Simulation summary

- AlLaO3 (R-3c, no. 167), Hf_i migration, rhombohedral, net charge +4: HSE (remark: In r2SCAN a form with the displaced host atom further from the guest, or the host further rearranged, lies up to 0.5 eV below the lowest compact form) migration barrier (in all three dimensions) 3.47 eV
- HfO2, vacancy-mediated Sr diffusion on the Hf sublattice, monoclinic, net charge -6: RPA+ on r2SCAN's orbitals (remark: The guest and the vacancy have formal charges of one sign, so they may repel, and be kept together only by the definition; this method missed its lab check) migration barrier (within the (1 0 0) plane) 3.44 eV
- Al2O3, Y migration by the vacancy mechanism, corundum, on Al's site, paired with a vacancy of Al, charge -3: RPA+ on HSE06's orbitals (remark: this method missed its lab check) migration barrier (in all three dimensions) 2.53 eV
- GeO2 (P3121), Ga migration by the interstitial mechanism, α-quartz, charge +3: HSE migration barrier (along [0 0 1]) 0.34 eV
- Ga2O3 (C2/m, no. 12), Br_i migration, β-phase, singly positive: r²SCAN migration barrier (along [0 1 0]) 0.15 eV, upper bound on the migration barrier (within the (2 0 -1) plane) 1.84 eV, upper bound on the migration barrier (in all three dimensions) 2.35 eV
- TiO2, F migration by the interstitial mechanism, anatase, charge -1: CCSD(T) embedded in RPA+ (remark: this method missed its lab check) migration barrier (in all three dimensions) 0.17 eV
- Si, vacancy-mediated C diffusion on the Si sublattice, singly negative, unpaired electrons: 1: r²SCAN (remark: this method missed its lab check) migration barrier (in all three dimensions) 2.77 eV
- GaN, Ni_i migration, net charge 0: RPA+ on HSE06's orbitals (remark: this method missed its lab check) migration barrier (within the (0 0 1) plane) 0.89 eV
- orthorhombic LaScO3 (Pnma), La migration by the vacancy mechanism, charge: 3, path: the easiest: r2SCAN on a learned potential's paths migration barrier 3.32 eV
- YF3, Li_i migration, orthorhombic, singly positive: r²SCAN (remark: this method missed its lab check) migration barrier (along [0 1 0]) 1.10 eV
- ZnTe, Si_i migration, net charge 0: HSE (remark: this method missed its lab check) migration barrier (in all three dimensions) 0.63 eV
- ordered In0.5Ga0.5As, Cl_i migration, ordered zinc-blende, singly positive: RPA+ on HSE06's orbitals (remark: The program warned of gap_may_close; not checked against measurements) migration barrier (within the (0 0 1) plane) 1.18 eV